Calculated properties

Calculations on aniline adsorbed on Si(111), with one F on each top Si atom (molecular adsorbate, areal density 0.87 nm⁻²) with rev-vdW-DF2//r²SCAN+rVV10 (remark: not checked against measurements; the gap nearly closes, so it's sensitive to the cell and method; an idealized termination) yield an adsorption energy (negative if bound) of -0.33 eV.

With r²SCAN-D4/SMD//B3LYP-D4 with no outer waters, we obtain for the aqueous conversion of [SnCl2(H2O)] (trigonal pyramidal, singlet) to [SnCl2(H2O)2] (seesaw, singlet) (mass-balanced with liquid-phase water) (remark: not checked against measurements) a standard Gibbs energy change at 25 °C of 1.3 kJ/mol.

Calculations on the reaction Ni(dmap)* → Ni* + dmap* on Ni/Si-terminated NiSi(010) (axes b < a < c) (dmap: 1-dimethylamino-2-propoxide) with harmonic transition-state theory on rev-vdW-DF2 (remark: this method missed its lab check on barriers) yield a log10 of the forward rate constant in s⁻¹ (200 °C) of 5.6, a log10 of the forward rate constant in s⁻¹ (300 °C) of 6.9, a log10 of the forward rate constant in s⁻¹ (400 °C) of 7.7 and a log10 of the backward rate constant in s⁻¹ (300 °C, per site at unit coverages) of 9.2.

Calculations on a surface Ga atom (bonded to 3 O, and to O of the adsorbate; 0.1 Å below the adsorbate-free surface's top heavy atom; Ga-O 1.76 to 1.87 Å, Ga-adsorbate O 1.94 Å) beside reacted HCOOH (split into CHO2 (on Ga) and H (on O)) on bare β-Ga2O3(010) (coverage 0.73 per nm²) with PBEsol ΔSCF on r²SCAN+rVV10 geometries (remark: its lab check passed, but had no case like this; the surface is metastable, as it has a lower form; other products may be lower) yield a core-level Ga 2p3/2 binding-energy shift (relative to the substrate's own line) of -0.01 eV.

With DFT (r2SCAN), we obtain for a Ga atom (bonded to 5 O; 3.71 Å from the defect) at an O vacancy holding one H (charge +1; as H on metal; the missing O was bonded to 1 In and 2 Zn; nearest metals Zn at 1.9 Å, In at 1.9 Å, Zn at 1.9 Å, Ga at 3.5 Å and Ga at 3.7 Å) in amorphous phase of In-Ga-Zn-O with 1:2:1 cation stoichiometry (remark: such values missed their lab check; a learned potential made the glass; includes a lasting rearrangement of the glass) a quadrupole coupling C_Q of ⁷¹Ga of 16.3 MHz and a field-gradient asymmetry η of 0.84.

Calculations on aqueous-phase HCl attack cleaving the Zr–N linkage of the Zr(OH)$_3$-NH$_2$ cluster representing an oxidized zirconium nitride surface (1 M pre-complexed etchant, +3 explicit H2O, new metal-ligand bond forms first) with LC-ωPBE-D3(BJ)/SMD//B3LYP-D4 (remark: this method missed its lab check; the change with temperature is unreliable; the metal has fewer neighbors than in many solids, so may react far more easily than its film; the metal may hold too few waters; ωB97M-V's barriers on metals are below measured ones) yield a log10 of the Eyring rate per bond in s⁻¹ (80 °C, 1 mol/L of preassociated etchant) of 4.7.

Calculations on an O atom (bonded to 4 In at 2.09 to 2.60 Å) in amorphous phase of In-Ga-Zn-O with 10:1:1 cation stoichiometry (quenched sample no. 6, free of defects) with LAK on r²SCAN geometries (remark: such values missed their lab check; a learned potential made the glass) yield a quadrupole coupling C_Q of ¹⁷O of -2.00 MHz.

Calculations on the aqueous cleavage of the Zr-O bond of Zr(OH)F2-OZr(OH)3 (a cluster model of ZrO2) by HCl (3 further explicit waters, etchant at 1 mol/L, its parts already together, an alternative to the lowest path found, a path on which the metal first binds the new group) with ωB97M-V/C-PCM//B3LYP-D4 (remark: this method missed its lab check; the metal has fewer neighbors than in many solids, so may react far more easily than its film; the metal may hold too few waters; ωB97M-V's barriers on metals are below measured ones; forms with a further bridge, which can be much lower, were left out) yield a Gibbs energy barrier at 25 °C (largest rise from the reactants or any minimum reached first) of 75.8 kJ/mol.

With PBEsol on rescaled r²SCAN geometries, we obtain for P migration by the interstitial mechanism in MoSi2 [I4/mmm] (on the way P takes a site of Si and pushes that atom out) (remark: not checked against measurements) a migration barrier for diffusion along [001] (without zero-point energy) of 1.43 eV and a migration barrier for diffusion along [001] (with zero-point energy from r2SCAN) of 1.41 eV.

With DFT (r2SCAN), we obtain for an additional iridium atom in the amorphous Y$_2$O$_3$ matrix (in the -1 charge state, mean over the most stable site of each cell) (remark: a learned potential made the glass) a Bader charge of Ir of -0.67 e and a net spin moment of 0.0 μB.

With rev-vdW-DF2//r²SCAN+rVV10, we obtain for the etch step F2(g) → F (on a further Ge and a further Ge) + F (on the site's neighbour Ge), with the surface's Ge-Ge parted (the first reaction of F2 near the Si-Ge back bond of (*Ge)(*GeF)(*Si)SiF) on fluorine-passivated Si$_{0.5}$Ge$_{0.5}$(100)-2×1 surface with a single F bonded to every dimer atom (near the site: one Ge that starts bonded to Si at 2.39, Ge at 2.44, Ge at 2.44 and Ge at 2.45 Å, 1.22 nm² cell) (remark: r2SCAN+rVV10 missed its lab check on barriers; another bond may react more easily; one random arrangement of the alloy) an activation barrier (from the adsorbed state) of 0.01 eV, a transition-state energy (relative to the separated reactants) of -0.21 eV, a reverse barrier of 4.40 eV and an overall barrier (largest rise from any state to a later one) of 0.01 eV.

Calculations on a silicon–aluminum defect pair (Si$_\text{Ge}$–Al$_\text{Ge}$) in α-quartz germanium dioxide (charge -1, C1 symmetry, local vibrational mode: the highest of 11, mainly a stretch of O-Si) with RPBE at r²SCAN's lattice (remark: its lab check passed, but had no case like this) yield a harmonic wavenumber of 1052 cm-1.